Calculated properties

Calculations on monoclinic CdZnCa2As2 in #10 with HSE06 yield a mean separation ⟨d⟩ between arsenic and its 7 closest neighbors of 2.876 angstrom.
With HSE06, we obtain for triclinic In4Na4AsP3 in #1 a mean separation ⟨d⟩ between arsenic and its 7 closest neighbors of 2.914 angstrom.